{"formula": "Pt2NiAl", "sg": "P4/mmm", "xc": "optPBE-vdW", "remark": "without LO-TO splitting", "highest Γ-point phonon frequency [1/cm]": 257}
{"formula": "AgCuIn2Te4", "sg": "I-42m", "xc": "DFT-r2SCAN", "remark": "doubtful: the gap is so narrow that the bands may be inverted", "m_e* [mₑ]": 0.03}
{"formula": "V2MoFe", "sg": "F-43m", "xc": "DFT-PBEsol", "magnetic moment per atom [Bohr magnetons per atom]": 0.05}
{"formula": "L12 Fe3Al", "xc": "r2SCAN+rVV10", "average volume per atom [Å³ per atom]": 12.0}
{"formula": "Mg3HgSe4", "sg": "P-43m", "case": "+2.4% (111) biaxial strain, out-of-plane dimension fixed", "xc": "DFT-r2SCAN", "strain-induced change in total energy [meV per atom]": 10.64, "average of the two in-plane principal stresses (tension taken as positive) [GPa]": 2.541}
{"formula": "AlB5N6", "sg": "P3m1", "case": "+0.75% biaxial strain in the (0001) plane", "xc": "revTPSS", "calculated bandgap [eV]": 3.48}
{"formula": "Co4MnFe3", "sg": "Im-3m", "xc": "PBEsol+DMFT", "largest lasting magnetic moment of any d shell in the paramagnetic regime [Bohr magnetons]": 3.389, "maximum instantaneous local moment of a d shell [Bohr magnetons]": 3.584}
{"formula": "Pb2AlNbO6", "sg": "Fm-3m", "case": "+3.6% shear, axes [001] and [110]", "xc": "DFT-PBEsol", "calculated E_g (direct) [eV]": 2.475}
{"formula": "Zn2Sn2P3Sb", "sg": "C2", "xc": "SG4", "average volume per atom [Å³ per atom]": 24.1}
{"formula": "Y2PdN2", "sg": "I4/mmm", "xc": "HISS+SOC", "remark": "doubtful", "calculated E_g (direct) [eV]": 0.610}
{"formula": "Rb3P", "sg": "P6/mmm", "xc": "DFT-r2SCAN", "density [g/cm3]": 2.163, "mean nearest-neighbour distance [Å]": 3.461, "unit-cell edge length a [Å]": 6.143, "c lattice constant [Å]": 6.751, "average distance from the Rb site to the atoms in its nearest-neighbour shell [Å]": 3.522}
{"formula": "MnAu", "sg": "P4/mmm", "xc": "rMS-RPBEl", "magnetic moment per atom [Bohr magnetons per atom]": 0.00}